DFT results

CdBeTe2 (I-42d, tetragonal) | DFT (r2SCAN) | energy of formation -0.5 eV/atom
Cd3O2S (Cc, monoclinic) | Boltzmann equation in r²SCAN | mean lattice thermal conductivity at 300 K by the Boltzmann equation in r2SCAN 3.76 W/(m K) | lattice thermal conductivity in its worst direction at 300 K by the Boltzmann equation in r2SCAN 3.41 W/(m K) | ratio of the best direction's lattice thermal conductivity to the worst's at 300 K by the Boltzmann equation in r2SCAN 1.18 | mean width of the phonons, as a share of their frequency, at 300 K by the Boltzmann equation in r2SCAN 1.57 % | share of the lattice thermal conductivity that is tunnelling between modes at 300 K by the Boltzmann equation in r2SCAN 4.14 %
LiGaTeS (I212121, orthorhombic) | DFT (r2SCAN) | volume 24 Å³/atom
MgIrO4 (Cmmm, orthorhombic) | time-dependent r²SCAN | main peak of electron energy loss by TDDFT 27.8 eV